Computed values

ordered Ba₀.₅Sr₀.₅SbO₃(2-1-13) in R3 was studied in DFT-r2SCAN, where its surface formation energy equals 0.4 J m⁻². AlC₂Zr₄(011) in Cmcm was studied in DFT-r2SCAN, where its surface formation energy equals 2.0 J m⁻².